Computed values

When SiO2 (P3121) (α-quartz structure, in tension along [0001], other stresses relaxed) is calculated with r2SCAN meta-GGA, the distance between the Si-O neighbours that the load stretches most (at 0% tensile strain) is 1.613 Å, the distance between the Si-O neighbours that the load stretches most (at 1% tensile strain) is 1.613 Å, the distance between the Si-O neighbours that the load stretches most (at 2.5% tensile strain) is 1.614 Å, the distance between the Si-O neighbours that the load stretches most (at 5% tensile strain) is 1.615 Å, the distance between the Si-O neighbours that the load stretches most (at 7.5% tensile strain) is 1.616 Å and the distance between the Si-O neighbours that the load stretches most (at 10% tensile strain) is 1.618 Å. When a substrate-free ZrO₂ film with a thickness of 8 cation layers, cut parallel to the (011) plane of the polar Pca21 crystal (P along c, 2 F⁻ adsorbed on the P+ surface and 2 F substituting for O on the P− surface per 38 Å²) is calculated with HSE06 on r2SCAN+rVV10 geometries (remark: not checked against measurements; it may have no barrier to the lower form; only metastable; the k-mesh can miss a band edge), the ionisation energy (polarization's positive face) is 6.89 eV, the ionisation energy (polarization's negative face) is 6.52 eV, the electron affinity (polarization's positive face) is 2.06 eV, the electron affinity (polarization's negative face) is 1.70 eV and the calculated band gap (counting any surface states) is 4.83 eV. We ran transition-state theory on r2SCAN+rVV10 on the etch step (*N)2(*NH)SiF + HF(g) → (*N)2SiF2···*NH2 (HF adding across the Si-N back bond (to *NH); biaxially strained by -4%) on β-Si₃N₄(0001) (NH₂: 6.0 nm⁻², NH: 6.0 nm⁻²) (periodic slab with a lateral area of 1.38 nm²) (remark: this method missed its lab check on barriers; a lower path may exist) and found that its log10 of the rate of crossing the barrier in s⁻¹ (from the gas at 1 Torr, per free site, 25 °C) is -12.7, its log10 of the rate of crossing the barrier in s⁻¹ (from the gas at 1 Torr, per free site, 250 °C) is -6.3, its log10 of the rate of crossing the barrier in s⁻¹ (from the gas at 1 Torr, per free site, 600 °C) is -2.8, its log10 of the rate constant of crossing the barrier in s⁻¹ (from the adsorbed state, 25 °C) is -11.1, its log10 of the rate constant of crossing the barrier in s⁻¹ (from the adsorbed state, 250 °C) is -1.3 and its log10 of the rate constant of crossing the barrier in s⁻¹ (from the adsorbed state, 600 °C) is 3.9. When HCOOH adsorbed on bare Cu2O(111) (coverage 0.81 per nm², intact) is calculated with r2SCAN+rVV10 (remark: partly dissociated, with a bond stretched by over 18%), the deformation energy of the surface is 0.47 eV, the deformation energy of the adsorbate is 0.87 eV, the interaction energy of the deformed adsorbate and surface is -2.90 eV, the nonlocal dispersion term of the adsorption energy is -0.18 eV, the zero-point energy change on adsorption is -0.05 eV and the highest harmonic wavenumber of the adsorbate is 3046 cm-1. We ran optB88-vdW//rev-vdW-DF2 on the reaction HN(CH3)2* → N(CH3)2* + H* on Al/Ni-terminated NiAl(110) (remark: not checked against measurements) and found that its reaction energy (each species adsorbed separately) is 0.38 eV. We ran PBEsol ΔSCF on r2SCAN+rVV10 geometries on a surface Si atom (bonded to 4 Ni and Si, and to N of the adsorbate; level with the adsorbate-free surface's top heavy atom) beside intact adsorbed trisilylamine on bare NiSi(010), in the setting Pnma, whose b is the shortest axis (coverage 0.89 per nm²) (remark: its lab check passed, but had no case like this; the thin slab distorts; the surface is metastable, as it has a lower form; partly dissociated, with a bond stretched by over 18%; at best metastable, as a reacted form is lower) and found that its core-level Si 2p3/2 binding energy (from the Fermi level, calibrated to one measured line) is 100.31 eV and its core-level Si 2p3/2 binding-energy shift (relative to the substrate's own line) is 0.55 eV. When the gas-phase ion-pair formation e⁻ + WCpH2 → WH2⁺ (rearranged) + Cp⁻ + e⁻ is calculated with ωB97M-V//ωB97X-D3(BJ) (remark: not checked against measurements; a ground state's spin is unsure), the thermochemical threshold energy at 0 K is 10.86 eV. We ran B2GP-PLYP-D3(BJ)//ωB97X-D3(BJ) on gaseous MoF (name: molybdenum monofluoride) (remark: not checked against measurements; a ground state's spin is unsure) and found that its adiabatic electron affinity is 0.79 eV and its anion vertical detachment energy is 0.81 eV.